{"formula": "rhombohedral ScSbSe3", "sg": "No. 160", "case": "interstitial H atom", "xc": "r2SCAN+rVV10, against HSE06's band edges", "depth of the defect's deepest level from the nearer band edge [eV]": 0.56, "donor transition level below the conduction band minimum [eV]": 0.68, "E_A − E_V [eV]": 0.56, "E_f(H_i⁺, E_F = E_VBM) [eV]": 0.99}
{"formula": "monoclinic Mo3ZnSi5", "sg": "No. 5", "xc": "DFT-r2SCAN", "magnetic moment [μB/atom]": 0.00}
{"formula": "tetragonal Hf2N2Po", "sg": "No. 137", "xc": "DFT-r2SCAN", "formation energy from the elements [eV atom⁻¹]": -1.53}
{"formula": "monoclinic BaZn(PO4)F(010) slab", "sg": "No. 9", "xc": "DFT-r2SCAN", "remark": "a learned potential puts a cut that couldn't be used 0.05 J/m² lower", "electron affinity (semilocal DFT) [eV]": 2.32, "ionization potential (semilocal DFT) [eV]": 7.46}
{"formula": "Ni8Zn3Ga3Sn10", "sg": "R3m", "xc": "DFT-r2SCAN", "formation energy from the elements [eV atom⁻¹]": -0.18}
{"formula": "tetragonal LuTiSi", "sg": "No. 129", "xc": "DFT-PBEsol", "compression modulus [GPa]": 103}
{"formula": "tetragonal Zr4GeSi", "sg": "No. 124", "xc": "DFT-r2SCAN", "formation energy from the elements [eV atom⁻¹]": -0.82}
{"formula": "cubic ScHf3Pt4Ge4", "sg": "No. 215", "xc": "DFT-r2SCAN", "V/N [Å^3/atom]": 19.3}
{"formula": "tetragonal InZr4N5", "sg": "No. 87", "xc": "DFT-r2SCAN", "mass density [g/cc]": 7.46, "decomposition energy (negative if stable) [meV/atom]": 227, "cohesive energy [eV atom⁻¹]": 6.34, "density of states at the Fermi level [per eV per atom]": 0.26}
{"formula": "rhombohedral BaZn2(AsO4)2", "sg": "No. 148", "xc": "DFT-PBEsol", "formation energy from the elements [eV atom⁻¹]": -1.73}
{"formula": "orthorhombic Ba6La3Cu6Ta3O25", "sg": "No. 65", "xc": "r2SCAN+U", "mass density [g/cc]": 7.44, "decomposition energy (negative if stable) [meV/atom]": 13, "density of states at the Fermi level [per eV per atom]": 0.05}
{"formula": "hexagonal LuPt2In", "sg": "No. 194", "case": "compare: mixture", "xc": "LDA against the same mixture relaxed again", "LDA decomposition energy (compound minus competing-phase mixture) [meV/atom]": -12}
{"formula": "EuGe2-type SrGe2", "xc": "DFT-r2SCAN", "modulus of rigidity (G) [GPa]": 33, "E [GPa]": 81}
{"formula": "trigonal CuHf2CS2(01-12) slab", "sg": "No. 156", "case": "slab: large", "xc": "DFT-r2SCAN", "E_ads(F) from r2SCAN [eV]": -1.99}
{"formula": "monoclinic Li9MgIrPd7In6", "sg": "No. 3", "xc": "r2SCAN+rVV10", "V/N [Å^3/atom]": 15.7}
{"formula": "tetragonal AgGaSe2(113) slab", "sg": "No. 115", "xc": "r2SCAN+rVV10", "surface energy [J/m²]": 0.49}